First-principles data

## BiInO4 (space group P2/c)
r2SCAN results
mean phonon frequency ⟨ω⟩ for Bi atoms: 152 cm-1
mean phonon frequency ⟨ω⟩ for In atoms: 167 cm-1
mean phonon frequency ⟨ω⟩ for O atoms: 415 cm-1

## La4Si2O7S3 (space group I41/amd)
r2SCAN results
mean phonon frequency ⟨ω⟩ for La atoms: 126 cm-1
mean phonon frequency ⟨ω⟩ for Si atoms: 578 cm-1
mean phonon frequency ⟨ω⟩ for O atoms: 470 cm-1
mean phonon frequency ⟨ω⟩ for S atoms: 206 cm-1

## trigonal BaBi2O6 (space group P-31m)
r2SCAN results
mean phonon frequency ⟨ω⟩ for Ba atoms: 87 cm-1
mean phonon frequency ⟨ω⟩ for Bi atoms: 151 cm-1
mean phonon frequency ⟨ω⟩ for O atoms: 392 cm-1

## orthorhombic CaSn2O5 (space group Cmcm)
r2SCAN results
mean phonon frequency ⟨ω⟩ for Ca atoms: 265 cm-1
mean phonon frequency ⟨ω⟩ for Sn atoms: 203 cm-1
mean phonon frequency ⟨ω⟩ for O atoms: 433 cm-1

## TiRhSn (space group Cm)
r2SCAN results
mean phonon frequency ⟨ω⟩ for Ti atoms: 220 cm-1
mean phonon frequency ⟨ω⟩ for Rh atoms: 160 cm-1
mean phonon frequency ⟨ω⟩ for Sn atoms: 147 cm-1

## tetragonal Li4NpO5 (space group I4/m)
r2SCAN results
mean phonon frequency ⟨ω⟩ for Li atoms: 332 cm-1
mean phonon frequency ⟨ω⟩ for Np atoms: 169 cm-1
mean phonon frequency ⟨ω⟩ for O atoms: 382 cm-1

## trigonal SrAl2H2 (space group P-3m1)
r2SCAN results
mean phonon frequency ⟨ω⟩ for Sr atoms: 97 cm-1
mean phonon frequency ⟨ω⟩ for Al atoms: 256 cm-1
mean phonon frequency ⟨ω⟩ for H atoms: 927 cm-1

## tetragonal Ru2Al3 (space group I4/mmm)
r2SCAN results
mean phonon frequency ⟨ω⟩ for Ru atoms: 188 cm-1
mean phonon frequency ⟨ω⟩ for Al atoms: 310 cm-1

## monoclinic Y2SnSe4 (space group C2/m)
r²SCAN+rVV10 results
mean phonon frequency ⟨ω⟩ for Y atoms: 139 cm-1
mean phonon frequency ⟨ω⟩ for Sn atoms: 75 cm-1
mean phonon frequency ⟨ω⟩ for Se atoms: 127 cm-1

## rhombohedral ZnAlAsSe (space group R3m)
r2SCAN results
mean phonon frequency ⟨ω⟩ for Zn atoms: 143 cm-1
mean phonon frequency ⟨ω⟩ for Al atoms: 307 cm-1
mean phonon frequency ⟨ω⟩ for As atoms: 180 cm-1
mean phonon frequency ⟨ω⟩ for Se atoms: 158 cm-1

## fergusonite yttrium orthoniobate
r2SCAN results
mean phonon frequency ⟨ω⟩ for Y atoms: 185 cm-1
mean phonon frequency ⟨ω⟩ for Nb atoms: 264 cm-1
mean phonon frequency ⟨ω⟩ for O atoms: 440 cm-1

## monoclinic calcium dioxide (space group C2/c)
r2SCAN results
mean phonon frequency ⟨ω⟩ for Ca atoms: 234 cm-1
mean phonon frequency ⟨ω⟩ for O atoms: 392 cm-1

## Ca2MnRhO6 (space group P21/m)
r²SCAN+U results
DOS-weighted average phonon frequency ω_av: 341 cm-1
Debye temperature θ_D from the average phonon frequency: 654 K
max. phononic bandgap width: 28 cm-1
vibrational energy at 0 K: 63.4 meV/atom
c_V(298 K): 0.588 J g⁻¹ K⁻¹

## cubic Si7C (space group P-43m)
r2SCAN results
mean phonon frequency ⟨ω⟩ for Si atoms: 350 cm-1
mean phonon frequency ⟨ω⟩ for C atoms: 537 cm-1

## C7H5CuN3O2 (space group Pnma)
r²SCAN+rVV10 results
mean phonon frequency ⟨ω⟩ for Cu atoms: 199 cm-1
mean phonon frequency ⟨ω⟩ for C atoms: 864 cm-1
mean phonon frequency ⟨ω⟩ for O atoms: 519 cm-1
mean phonon frequency ⟨ω⟩ for N atoms: 647 cm-1
mean phonon frequency ⟨ω⟩ for H atoms: 1665 cm-1

## cubic Li4Al3Ge3O12I (space group P-43n)
r2SCAN results
mean phonon frequency ⟨ω⟩ for Li atoms: 349 cm-1
mean phonon frequency ⟨ω⟩ for Al atoms: 486 cm-1
mean phonon frequency ⟨ω⟩ for Ge atoms: 303 cm-1
mean phonon frequency ⟨ω⟩ for O atoms: 496 cm-1
mean phonon frequency ⟨ω⟩ for I atoms: 58 cm-1

## monoclinic NaClO4·H2O (space group C2/c)
r2SCAN results
mean phonon frequency ⟨ω⟩ for Na atoms: 183 cm-1
mean phonon frequency ⟨ω⟩ for H atoms: 1681 cm-1
mean phonon frequency ⟨ω⟩ for Cl atoms: 653 cm-1
mean phonon frequency ⟨ω⟩ for O atoms: 455 cm-1

## L21 Ni2ZnGe
r2SCAN results
mean phonon frequency ⟨ω⟩ for Ni atoms: 139 cm-1
mean phonon frequency ⟨ω⟩ for Zn atoms: 172 cm-1
mean phonon frequency ⟨ω⟩ for Ge atoms: 167 cm-1

## monoclinic Ba2GaBiO (space group P21/m)
r²SCAN+rVV10 results
mean phonon frequency ⟨ω⟩ for Ba atoms: 85 cm-1
mean phonon frequency ⟨ω⟩ for Ga atoms: 140 cm-1
mean phonon frequency ⟨ω⟩ for Bi atoms: 69 cm-1
mean phonon frequency ⟨ω⟩ for O atoms: 315 cm-1

## monoclinic YCrW2O8 (space group P2/c)
r²SCAN+U results
mean phonon frequency ⟨ω⟩ for Y atoms: 191 cm-1
mean phonon frequency ⟨ω⟩ for Cr atoms: 271 cm-1
mean phonon frequency ⟨ω⟩ for W atoms: 187 cm-1
mean phonon frequency ⟨ω⟩ for O atoms: 454 cm-1

## rhombohedral ZnF3 (space group R-3c)
r2SCAN results
mean phonon frequency ⟨ω⟩ for Zn atoms: 224 cm-1
mean phonon frequency ⟨ω⟩ for F atoms: 256 cm-1

## HgB4O7 (space group Pmn21)
r2SCAN results
mean phonon frequency ⟨ω⟩ for Hg atoms: 74 cm-1
mean phonon frequency ⟨ω⟩ for B atoms: 840 cm-1
mean phonon frequency ⟨ω⟩ for O atoms: 600 cm-1

## MgZrPd2Bi2 (space group I-42d)
r2SCAN results
mean phonon frequency ⟨ω⟩ for Mg atoms: 186 cm-1
mean phonon frequency ⟨ω⟩ for Zr atoms: 157 cm-1
mean phonon frequency ⟨ω⟩ for Pd atoms: 131 cm-1
mean phonon frequency ⟨ω⟩ for Bi atoms: 97 cm-1

## hexagonal IrAl3 (space group P63/mmc)
r2SCAN results
mean phonon frequency ⟨ω⟩ for Ir atoms: 120 cm-1
mean phonon frequency ⟨ω⟩ for Al atoms: 288 cm-1